DFT results

Compound & Symmetry & Case & Theory & Remark & Result \\
\hline
Zn adatom on a free-standing GaS monolayer containing a single top-layer S vacancy & - & - & r2SCAN+rVV10 & this method missed its lab check; may not be converged; a lower state that displaces an atom of the sheet isn't counted & adsorption energy at the most stable site, relative to the isolated atom (positive = bound) 0.47 eV; lowest-energy-site energy with respect to bulk zinc 1.22 eV; ΔE_min (ref. adatom on pristine sheet) -0.35 eV \\
Cu & No. 225 & Ni_Cu-H_i pair, 108-site supercell & RPBE on rescaled r2SCAN geometries & not checked against measurements & binding energy Eb in the most energetically favorable arrangement identified (positive values indicate attraction) 0.186 eV \\